Simulation summary

## a free-standing (001) film of 6 cation layers cut from antipolar orthorhombic (Pbca) Hf0.5Zr0.5O2, indexed on a 10.0 × 5.2 × 5.1 Å cell, Hf and Zr in alternate planes, bare, doped with 2 Gd for Hf and 1 O vacancy per 53 Å² cell, dopants in the middle layers
PBEsol on r2SCAN+rVV10 geometries results
remark: not checked against measurements; the doped film is only metastable; includes a rearrangement of a face
dopant formation energy with bixbyite Gd2O3 as source and monoclinic HfO2 as sink: 0.242 eV per Gd
absolute change in vacuum-level offset upon doping: 0.46 eV

## substrate-free ZrO2 film 6 cation layers thick, cut parallel to the (-111) plane of the monoclinic P21/c crystal, with 2 H2O taken up on each face, doped with 2 Gd for Zr and 1 O vacancy per 44 Å² cell, dopants in the middle layers
one-shot HSE06 on r2SCAN+rVV10 orbitals and geometries results
remark: not checked against measurements
dopant formation energy with bixbyite Gd2O3 as source and monoclinic ZrO2 as sink: 0.676 eV per Gd

## polar o-phase (Pca21) HfO2 (111) film with 6 layers of metal ions and vacuum on both sides, polar axis c, with 1 × (OH⁻ added on the positive face and H⁺ added on the negative face), doped with 2 Gd for Hf and 1 O vacancy per 45 Å² cell, dopants in the outermost cation layer at the polarization's positive face
LDA on r2SCAN+rVV10 geometries results
remark: not checked against measurements; includes a lasting rearrangement of the host
dopant formation energy with bixbyite Gd2O3 as source and monoclinic HfO2 as sink: -1.028 eV per Gd